DFT results

rev-vdW-DF2 predicts that a 5-layer stack of WSe2 in AbA BcB CaC AcA CbC stacking (sites lettered from the bottom, anions in capitals) (remark: not checked against measurements; sensitive to the choice of valence shells) has a binding energy per interface between layers of 22.63 meV Å⁻². LDA gives a bilayer of BiTeI (I-Bi-Te from the bottom) on BiTeI (Te-Bi-I from the bottom) sliding from AbC AcB to AbC BaC stacking (bottom-up stacking notation, uppercase anions) (remark: not checked against measurements; the LDA lacks long-range dispersion) an interlayer adhesion energy of 9.53 meV Å⁻². r²SCAN+rVV10 gives a 6-layer stack of MoS2 in AbA BcB AbA CaC AbA BcB stacking (sites lettered from the bottom, anions in capitals) (remark: not checked against measurements) a binding energy per interface between layers of 22.18 meV Å⁻². rev-vdW-DF2 predicts that a 5-layer stack of BN in Ab Bc Ab Ba Ac stacking (bottom-up stacking notation, uppercase anions) (remark: not checked against measurements; this method probably binds layers somewhat too strongly) has a binding energy per interface between layers of 21.29 meV Å⁻².